[r2SCAN meta-GGA] ScRuZn₅ (space group P4/mmm, no. 123), -2.4% biaxial strain in the (001) plane: volume per atom = 16 Å^3/atom
[EAM (force field)] TiMo₇ (space group Cmmm, no. 65), -1% biaxial strain in the (100) plane: volume per atom = 16 Å^3/atom
[PET-OMat-S (machine-learned potential)] WIrNi2 (space group I4/mmm): volume per atom = 13 Å^3/atom
[GGA-PBEsol] FeCo₄Si (space group C2/m, no. 12): volume per atom = 11 Å^3/atom